Simulation summary

ordered Hf0.5Zr0.5O2 (P-1), point defect Ta_{Hf}, an ordered alloy by HSE06 -> d_min(Ta–O), q = +1 1.94 angstrom, off-center displacement of Ta (charge state +1) 0.03 angstrom, d_min(Ta–O), q = 0 2.01 angstrom, off-center displacement of Ta (charge state 0) 0.03 angstrom, d_min(Ta–O), q = -1 2.09 angstrom, off-center displacement of Ta (charge state -1) 0.07 angstrom
ordered PbZr0.5Ti0.5O3 (R3m), point defect Ta_{i} by HSE06 (remark: the guest may have taken a host atom's site; this charge state isn't settled) -> d_min(Ta–O), q = +5 1.91 angstrom, d_min(Ta–O), q = +4 1.91 angstrom, d_min(Ta–O), q = +3 1.90 angstrom
monoclinic Ga2O3, point defect Ta_{i} by HSE06 (remark: this charge state isn't settled) -> d_min(Ta–O), q = +5 1.97 angstrom, d_min(Ta–O), q = +3 1.90 angstrom